Simulation summary

| compound | symmetry | case | method | remark | result |
|---|---|---|---|---|---|
| hydroxylated m-ZrO2(-111) at a bridging OH coverage of 4.5 nm⁻² | - | Si atom (bonded to 2 H and 2 N, and to O of the surface) of intact adsorbed SiH2(NHtBu)2, at a coverage of 0.75/nm² | r²SCAN ΔSCF on r²SCAN+rVV10 geometries | its lab check passed, but had no case like this; a bond of the surface opens | BE(Si 2p3/2) relative to E_vac of the surface prior to adsorption (single-line experimental calibration) 105.89 eV |
| amorphous In-Ga-Zn oxide (In:Ga:Zn = 2:3:1) | - | Ga atom (bonded to 5 O at 1.85 to 2.02 Å), defect-free, quenched sample 3 | DFT-r2SCAN | such values missed their lab check; a learned potential made the glass | ⁷¹Ga quadrupolar coupling constant C_Q -11.8 MHz; EFG asymmetry parameter η 0.74 |
| surface reaction Co(PF3)2_ads → Co(PF3)_ads + PF3_ads at the Co/Si-terminated (110) surface of CoSi2 | - | - | rev-vdW-DF2 | - | length of the breaking Co-P bond in the transition state 2.15 angstrom; modulus of the imaginary harmonic frequency of the transition structure on a rigid slab 79 cm⁻¹; net adsorbate charge at the transition state from Bader analysis -0.21 e; ΔE_ZPE‡ for the forward reaction -0.03 eV |
| rutile (O2Ti) | - | gallium–aluminum defect pair (GaTi–AlTi), charge -1, spin 1/2, about C1 symmetry, nucleus: Ti with 6 O at 1.88 to 2.01 Å, 4.52 Å from the atom with the most spin | DFT-HSE06 | this charge is never the stable one | ⁴⁷Ti isotropic hyperfine coupling constant -0.29 MHz; A_dip(⁴⁷Ti) (A∥ = A_iso + 2A_dip) -0.16 MHz; C_Q(⁴⁷Ti) -21.0 MHz; EFG asymmetry parameter η 0.37; integrated spin magnetization in the atom's Voronoi volume 0.000 electrons |
| Ir(111)-(2×2)-O (θ = 1/4, fcc sites) | - | intact adsorbed SiBr4, at a coverage of 0.98/nm² | r²SCAN on r²SCAN+rVV10 geometries | at best metastable, as a reacted form is lower | work function with the adsorbate present 5.54 eV |
| SiHCl2 adsorbed on a silicon-terminated Mo3Si(110) slab precovered with 14.8 fluorine atoms per nm² | - | cell cross-section 1.35 nm^2 | rev-vdW-DF2 | the surface itself rearranges; the layer rearranges into a higher form than its reference, and a lower one may exist; the layer has a lower arrangement that the search missed; may include a further rebuilding of the surface | d_min(Si_ads-Si_surf) 2.35 angstrom; shortest Cl-Mo distance (adsorbate Cl, surface Mo) 2.62 angstrom; d_max(Cl-Si) within the adsorbate 2.18 angstrom; intra-adsorbate Si–H bond length 1.48 angstrom |
| amorphous GaZnO_x (Ga/Zn = 5/1) | - | O atom (bonded to 2 Ga and 1 Zn; 3.05 Å from the defect) at an O vacancy (charge +2; the missing O was bonded to 2 Ga and 1 Zn; nearest metals Ga at 2.0 Å, Ga at 2.1 Å, Zn at 2.5 Å, Ga at 3.6 Å and Zn at 3.7 Å) | DFT-r2SCAN | such values missed their lab check; a learned potential made the glass | ¹⁷O NMR quadrupolar coupling parameter C_Q 5.47 MHz; EFG asymmetry parameter η 0.63 |
| HfO2 | Pca2_1 | scandium replacing hafnium (ScHf), charge +1, spin 1, about C1 symmetry, nucleus: Hf with 7 O at 2.02 to 2.25 Å, 2.25 Å from the atom with the most spin | DFT-HSE06 | a lower, rearranged state exists; the electron may be partly the host's own; the isotropic part lacks core polarization | isotropic hyperfine coupling constant of ¹⁷⁷Hf -7.49 MHz; axial part (A∥ − A_iso)/2 of the ¹⁷⁷Hf hyperfine tensor 0.36 MHz |